Computed values

According to r2SCAN+SOC, electrons in Ba2DyNbO6 in Fm-3m has a Seebeck coefficient α for a doping density of 1e+18/cm³ at 300 K of -667 μV K⁻¹, a Seebeck coefficient α for a doping density of 1e+19/cm³ at 300 K of -469 μV K⁻¹, a Seebeck coefficient α for a doping density of 1e+20/cm³ at 300 K of -274 μV K⁻¹ and a Seebeck coefficient α for a doping density of 1e+21/cm³ at 300 K of -91 μV K⁻¹.